Calculated properties

vanadium monoxide (VO) (space group No. 166), R-3m starting geometry; r2SCAN meta-GGA; heat of formation: -1.84 eV atom⁻¹ [experiment: VO (NaCl type, Fm-3m): formation enthalpy = -420 kJ/mol]
AsAu5V (space group No. 123); HSE06 hybrid DFT (remark: not the ground state); heat of formation: 0.02 eV atom⁻¹
PuCl3 (space group P63/m); r2SCAN meta-GGA (remark: doubtful: it includes the strain energy of another functional's geometry); heat of formation: -2.41 eV atom⁻¹ [experiment: formation enthalpy = -2.493 eV/atom (298 K)]
MnZnF4 (space group C2/c); GGA-PBEsol; heat of formation: -2.21 eV atom⁻¹
Mg2PbS3 (space group No. 156); DFT-LDA; heat of formation: -1.09 eV atom⁻¹
Co2B (space group Fddd), spins ferromagnetic; GGA-PBEsol; heat of formation: -0.31 eV atom⁻¹
AlGaMo4W2 (space group No. 1); SevenNet-0 (machine-learned potential); heat of formation: -0.21 eV atom⁻¹
Cu2InRh (space group No. 25); GGA-PBEsol; heat of formation: 0.00 eV atom⁻¹